Within r²SCAN, nickel substituting for silicon at the Σ5 (210)[001] symmetric tilt grain boundary in fluorite NiSi₂ (areal concentration: one antisite defect in every 1.30 nm²) (remark: not checked against measurements; the cut leaves faces that lie above the crystal's plain ones) is found to have an E_seg(free surface) − E_seg(interface) per antisite atom in the Rice-Wang model, with E_seg negative if bound and the surface site the one left by cleavage of 1.18 eV, a change in the work of separation per area (antisite atom left where the cleavage finds it) of 0.15 J/m² and a free-surface segregation energy from a substitutional site in bulk NiSi2 (negative if bound) (antisite atom left where the cleavage finds it) of 0.97 eV. Within rev-vdW-DF2, SiCl₂CH₃_ads on molybdenum (110) (remark: some starts fell apart, so it may be short-lived) is found to have a d(Si_ads–Mo_surf), shortest of 2.47 Å, a d(Cl_ads–Mo_surf), shortest of 2.58 Å, a C–H bond length in the adsorbate of 1.10 Å, a C–Si bond length in the adsorbate of 1.88 Å and a Si–Cl bond length in the adsorbate of 2.25 Å.